## MnPdPtO₆ (space group P3̄1c), spins ferromagnetic
revPBE0 results
computed band-gap energy: 3.11 eV

## zinc-blende aluminum nitride, at 9 GPa
HSE06 results
computed band-gap energy: 4.62 eV
measured: AlN (zincblende, F-43m) at ambient pressure: band gap 5.4 eV (0 K)

## D022 NbAl3 (space group I4/mmm)
GGA-PBEsol results
computed band-gap energy: 0.00 eV
measured: NbAl3 (phase not stated): band gap 0 eV (metallic, no gap)

## In₃Al₃P₂As₄ (space group P3m1), -1.5% biaxial strain in the (0001) plane
r²SCAN results
computed band-gap energy: 1.03 eV

## Hf4AlC3 (space group P63/mmc)
HSE06 results
computed band-gap energy: 0.00 eV

## Ti8Co (space group I4/mmm), at 12 GPa
SOGGA11 results
computed band-gap energy: 0.00 eV

## Pb₄SSe₂Te (space group F222), +1.5% biaxial strain in the (110) plane
GGA-PBEsol results
remark: doubtful: it relaxed to a cell whose proportions differ from the given one's by over 8%
computed band-gap energy: 0.00 eV

## PbInAlF₆ (space group P312)
GGA-PBEsol results
computed band-gap energy: 3.35 eV